Computed values

single chlorine atom on a suspended graphene membrane with one six-membered ring removed and the 6 pore-rim atoms replaced by nitrogen, where it comes down on the surface
functional: r2SCAN+rVV10
highest harmonic vibrational frequency of the guest (sheet fixed): 122 cm⁻¹